Calculated properties

formula	symmetry	system	theory	remark	magnetic moment per atom [μB per atom]
Zn2V3MnO8	R-3m	biaxially strained by -0.75% in the (0001) plane	DFT-r2SCAN	-	0.71
CrZn3	I4/mmm	FM	DFT-HSE06	-	0.91
Sr2FeWO6	Fm-3m	ferromagnetic (001) sheets with alternating magnetization	HSE12s	-	0.00
VPt7	Fm-3m	under 8 GPa pressure	optPBE-vdW	doubtful	0.16
NiWO4	P2/c	spins 90° spiral	HSEsol	-	0.00
TaRuCoGa	P-43m	-	DFT-r2SCAN	-	0.25
SbTiO3	R3m	-	MS2	-	0.20
Ti2Cu3	P4/nmm	-	BLYP	-	0.06
CoAg6Al	P4/mmm	+1.5% biaxial strain in the (001) plane	DFT-r2SCAN	-	0.00
Fe5Ga2Si	I4/mmm	+1.5% (001) biaxial strain, out-of-plane dimension fixed	DFT-r2SCAN	-	1.30
Cr2AgSe4	Fd-3m	spins parallel	DFT-HSE06	-	0.77
ErOF	R-3m	+2% biaxial strain in the (0001) plane	DFT (LDA)	-	1.00
Hf3Cr2C2N3	R3m	-	DFT-PBEsol	-	0.35
YRu3AlSb	P-6m2	-	revTPSS	-	0.11
C6H8Cl6Cu2N4	P-1	-	HSE06+D3(BJ)	not the ground state	0.08
VSnGe	P3112	-	DFT-r2SCAN	-	0.26
Ca2IrGaO6	C2/m	biaxially strained by +1.5% in the (010) plane	DFT-PBEsol	-	0.17
Cr2AsTe6	P-31m	-	DFT-HSE06	-	0.39
MoCo3Pt4	I4/mmm	-	WC	-	0.69
Ba2LaCoO6	Fm-3m	-	vdW-DF-cx	-	0.20
La2CrCu3P4	P-4m2	with the lattice vectors of La2CrIr3P4	DFT-PBEsol	-	0.40
NbRuCoGa	F-43m	with the lattice vectors of NbRuCoAl	DFT (LDA)	-	0.17
MnPd2Pt9	P4/mmm	-	LDA (VWN)	doubtful	0.34
CoCuAuNi2	P4mm	biaxially strained by +1.6% in the (001) plane	DFT-HSE06	-	0.78